DFT results

Q: What does transition-state theory on RPBE with r2SCAN+rVV10's prefactor give for a single Ta adatom on bare CoSi2(111), ending in a Si-Co-Si trilayer (remark: the same calculation in r2SCAN+rVV10 missed its lab check on barriers)?
A: The single-path hopping rate in the most favourable direction at 25 °C is 1.8e-27 s⁻¹, the single-path hopping rate in the most favourable direction at 100 °C is 1.5e-19 s⁻¹, the single-path hopping rate in the most favourable direction at 250 °C is 1.6e-10 s⁻¹ and the single-path hopping rate in the most favourable direction at 400 °C is 1.7e-05 s⁻¹.

Task: estimate the transition-state theory on r2SCAN+rVV10 result for a lone P ad-atom directly on GaN(10-10), with no layer in between (remark: this method missed its lab check on barriers; the search for paths was incomplete; a saddle lies slightly off the traced path; a lower route may have been missed; may depend on the cell and k-mesh).
Answer: single-path hopping rate in the most favourable direction at 25 °C 5.8e-15 s⁻¹, single-path hopping rate in the most favourable direction at 100 °C 1.5e-09 s⁻¹, single-path hopping rate in the most favourable direction at 250 °C 0.0023 s⁻¹ and single-path hopping rate in the most favourable direction at 400 °C 6.2 s⁻¹

Q: What does transition-state theory on RPBE give for a Mg monomer on Ni(100) (remark: the same calculation in r2SCAN+rVV10 missed its lab check on barriers)?
A: The single-path hopping rate in the most favourable direction at 25 °C is 1.6e+07 s⁻¹, the single-path hopping rate in the most favourable direction at 100 °C is 2e+08 s⁻¹, the single-path hopping rate in the most favourable direction at 250 °C is 3.5e+09 s⁻¹ and the single-path hopping rate in the most favourable direction at 400 °C is 1.7e+10 s⁻¹.

Task: estimate the transition-state theory on PBEsol with r2SCAN+rVV10's prefactor result for a single Sn adatom on Ru(0001) (remark: the same calculation in r2SCAN+rVV10 missed its lab check on barriers; only a scale, as the barrier is under 3 kT).
Answer: single-path hopping rate in the most favourable direction at 250 °C 1.6e+11 s⁻¹ and single-path hopping rate in the most favourable direction at 400 °C 2.7e+11 s⁻¹

Task: estimate the transition-state theory on r2SCAN+rVV10 with rev-vdW-DF2's prefactor result for a single Ta adatom on bare RuAl(110) (remark: this method missed its lab check on barriers; the program warned about an electronic state; the slab's magnetism may be an artefact).
Answer: single-path hopping rate in the most favourable direction at 25 °C 1.6e-17 s⁻¹, single-path hopping rate in the most favourable direction at 100 °C 1.2e-11 s⁻¹, single-path hopping rate in the most favourable direction at 250 °C 5.8e-05 s⁻¹ and single-path hopping rate in the most favourable direction at 400 °C 0.30 s⁻¹

Task: estimate the transition-state theory on RPBE with r2SCAN+rVV10's prefactor result for a lone Nb ad-atom directly on TiC(100), with no layer in between (remark: the same calculation in r2SCAN+rVV10 missed its lab check on barriers).
Answer: single-path hopping rate in the most favourable direction at 25 °C 0.0010 s⁻¹, single-path hopping rate in the most favourable direction at 100 °C 1.8 s⁻¹, single-path hopping rate in the most favourable direction at 250 °C 8900 s⁻¹ and single-path hopping rate in the most favourable direction at 400 °C 1e+06 s⁻¹

Q: What does transition-state theory on RPBE give for an isolated Co adatom on Cu(100) covered with 0.25 ML of Cl (remark: not checked against measurements; the added element's arrangement is assumed; the prefactor is assumed, and may be tenfold off)?
A: The single-path hopping rate in the most favourable direction at 25 °C is 3.4e+08 s⁻¹, the single-path hopping rate in the most favourable direction at 100 °C is 3.1e+09 s⁻¹, the single-path hopping rate in the most favourable direction at 250 °C is 4.1e+10 s⁻¹ and the single-path hopping rate in the most favourable direction at 400 °C is 1.8e+11 s⁻¹.

Task: estimate the transition-state theory on PBEsol with r2SCAN+rVV10's prefactor result for a Pd monomer on Ir(111) (remark: the same calculation in r2SCAN+rVV10 missed its lab check on barriers).
Answer: single-path hopping rate in the most favourable direction at 25 °C 1.1e+09 s⁻¹, single-path hopping rate in the most favourable direction at 100 °C 5.1e+09 s⁻¹, single-path hopping rate in the most favourable direction at 250 °C 2.8e+10 s⁻¹ and single-path hopping rate in the most favourable direction at 400 °C 7e+10 s⁻¹

Task: estimate the transition-state theory on RPBE with r2SCAN+rVV10's prefactor result for a lone Cu atom adsorbed on Ag(111) with both in-plane lattice constants expanded by 1.5% (remark: not checked against measurements; only a scale, as the barrier is under 3 kT).
Answer: single-path hopping rate in the most favourable direction at 25 °C 1.2e+11 s⁻¹, single-path hopping rate in the most favourable direction at 100 °C 2.1e+11 s⁻¹, single-path hopping rate in the most favourable direction at 250 °C 4e+11 s⁻¹ and single-path hopping rate in the most favourable direction at 400 °C 5.8e+11 s⁻¹

Q: What does transition-state theory on HSE06//r2SCAN+rVV10 with r2SCAN+rVV10's prefactor give for a single Re adatom on bare α-Al2O3(0001) (remark: the same calculation in r2SCAN+rVV10 missed its lab check on barriers)?
A: The single-path hopping rate in the most favourable direction at 25 °C is 9.2e+08 s⁻¹, the single-path hopping rate in the most favourable direction at 100 °C is 4.1e+09 s⁻¹, the single-path hopping rate in the most favourable direction at 250 °C is 2.2e+10 s⁻¹ and the single-path hopping rate in the most favourable direction at 400 °C is 5.7e+10 s⁻¹.

Q: What does transition-state theory on PBEsol give for a F monomer on Rh(110) (remark: the same calculation in r2SCAN+rVV10 missed its lab check on barriers; only a scale, as the barrier is under 3 kT)?
A: The single-path hopping rate in the most favourable direction at 400 °C is 4.8e+11 s⁻¹.

Task: estimate the transition-state theory on rev-vdW-DF2 with r2SCAN+rVV10's prefactor result for a single Ir adatom on 1L-WSe₂ (remark: the same calculation in r2SCAN+rVV10 missed its lab check on barriers).
Answer: single-path hopping rate in the most favourable direction at 25 °C 1.9e-06 s⁻¹, single-path hopping rate in the most favourable direction at 100 °C 0.012 s⁻¹, single-path hopping rate in the most favourable direction at 250 °C 250 s⁻¹ and single-path hopping rate in the most favourable direction at 400 °C 63000 s⁻¹

Task: estimate the transition-state theory on PBEsol result for one adsorbed Mn atom on an V(110) substrate (remark: the same calculation in r2SCAN+rVV10 missed its lab check on barriers; functionals disagree on its spin).
Answer: single-path hopping rate in the most favourable direction at 25 °C 9.6e+08 s⁻¹, single-path hopping rate in the most favourable direction at 100 °C 4.6e+09 s⁻¹, single-path hopping rate in the most favourable direction at 250 °C 2.8e+10 s⁻¹ and single-path hopping rate in the most favourable direction at 400 °C 7.5e+10 s⁻¹

Task: estimate the transition-state theory on rev-vdW-DF2 with r2SCAN+rVV10's prefactor result for an isolated V atom on F–Si(111) with one F bonded to every outermost Si atom (remark: the same calculation in r2SCAN+rVV10 missed its lab check on barriers; an idealized termination; only a scale, as the barrier is under 3 kT).
Answer: single-path hopping rate in the most favourable direction at 250 °C 3.7e+11 s⁻¹ and single-path hopping rate in the most favourable direction at 400 °C 6.3e+11 s⁻¹

Q: What does transition-state theory on r2SCAN+rVV10 give for an Y monomer on Au(100) (remark: this method missed its lab check on barriers; the adatom is metastable, as it's lower once it enters or rearranges the surface)?
A: The single-path hopping rate in the most favourable direction at 25 °C is 0.33 s⁻¹, the single-path hopping rate in the most favourable direction at 100 °C is 130 s⁻¹, the single-path hopping rate in the most favourable direction at 250 °C is 120000 s⁻¹ and the single-path hopping rate in the most favourable direction at 400 °C is 5.1e+06 s⁻¹.

Q: What does transition-state theory on r2SCAN+rVV10 with PBEsol's prefactor give for a Cl monomer on Zr(0001) (remark: this method missed its lab check on barriers; the slab's magnetism may be an artefact)?
A: The single-path hopping rate in the most favourable direction at 25 °C is 1.4e+08 s⁻¹, the single-path hopping rate in the most favourable direction at 100 °C is 1e+09 s⁻¹, the single-path hopping rate in the most favourable direction at 250 °C is 1e+10 s⁻¹ and the single-path hopping rate in the most favourable direction at 400 °C is 3.5e+10 s⁻¹.

Task: estimate the transition-state theory on r2SCAN+rVV10 result for a single W adatom on Ti(0001) under 3% of biaxial tension (remark: not checked against measurements; functionals disagree on its spin; the prefactor is assumed, and may be tenfold off; only a scale, as the barrier is under 3 kT).
Answer: single-path hopping rate in the most favourable direction at 250 °C 6.4e+11 s⁻¹ and single-path hopping rate in the most favourable direction at 400 °C 1.5e+12 s⁻¹

Task: estimate the transition-state theory on RPBE with rev-vdW-DF2's prefactor result for an isolated V adatom on the clean, Ti-terminated TiN(111) surface (remark: the same calculation in r2SCAN+rVV10 missed its lab check on barriers; the search for paths was incomplete; the program warned about an electronic state; the slab's magnetism may be an artefact; only a scale, as the barrier is under 3 kT).
Answer: single-path hopping rate in the most favourable direction at 250 °C 1.4e+11 s⁻¹ and single-path hopping rate in the most favourable direction at 400 °C 2.6e+11 s⁻¹

Q: What does transition-state theory on RPBE with r2SCAN+rVV10's prefactor give for a single Au adatom on Zn(0001) (remark: the same calculation in r2SCAN+rVV10 missed its lab check on barriers; only a scale, as the barrier is under 3 kT)?
A: The single-path hopping rate in the most favourable direction at 250 °C is 9.7e+10 s⁻¹ and the single-path hopping rate in the most favourable direction at 400 °C is 1.7e+11 s⁻¹.

Q: What does transition-state theory on RPBE with r2SCAN+rVV10's prefactor give for a single Mn adatom on Pt(111) (remark: the same calculation in r2SCAN+rVV10 missed its lab check on barriers; only a scale, as the barrier is under 3 kT)?
A: The single-path hopping rate in the most favourable direction at 400 °C is 2.3e+11 s⁻¹.

Task: estimate the transition-state theory on r2SCAN+rVV10 result for atomic Cr on a single ZrS₂ sheet (1T polytype, isolated adatom) (remark: this method missed its lab check on barriers; may depend on the cell and k-mesh).
Answer: single-path hopping rate in the most favourable direction at 25 °C 99 s⁻¹, single-path hopping rate in the most favourable direction at 100 °C 14000 s⁻¹, single-path hopping rate in the most favourable direction at 250 °C 4e+06 s⁻¹ and single-path hopping rate in the most favourable direction at 400 °C 9.1e+07 s⁻¹

Task: estimate the transition-state theory on PBEsol with r2SCAN+rVV10's prefactor result for an isolated Au adatom on strained W(110) (in-plane εxx = εyy = −3%) (remark: not checked against measurements).
Answer: single-path hopping rate in the most favourable direction at 25 °C 2.6e+07 s⁻¹, single-path hopping rate in the most favourable direction at 100 °C 1.9e+08 s⁻¹, single-path hopping rate in the most favourable direction at 250 °C 1.8e+09 s⁻¹ and single-path hopping rate in the most favourable direction at 400 °C 6.3e+09 s⁻¹

Task: estimate the transition-state theory on PBEsol with r2SCAN+rVV10's prefactor result for a single Nb adatom on 1L-WS₂ (remark: the same calculation in r2SCAN+rVV10 missed its lab check on barriers; the adatom is metastable, as it's lower once it enters or rearranges the surface).
Answer: single-path hopping rate in the most favourable direction at 25 °C 0.47 s⁻¹, single-path hopping rate in the most favourable direction at 100 °C 230 s⁻¹, single-path hopping rate in the most favourable direction at 250 °C 270000 s⁻¹ and single-path hopping rate in the most favourable direction at 400 °C 1.4e+07 s⁻¹

Q: What does transition-state theory on rev-vdW-DF2 with r2SCAN+rVV10's prefactor give for a single Ga adatom on bare GaAs(110) (remark: the same calculation in r2SCAN+rVV10 missed its lab check on barriers; only a scale, as the barrier is under 3 kT)?
A: The single-path hopping rate in the most favourable direction at 250 °C is 9e+10 s⁻¹ and the single-path hopping rate in the most favourable direction at 400 °C is 1.7e+11 s⁻¹.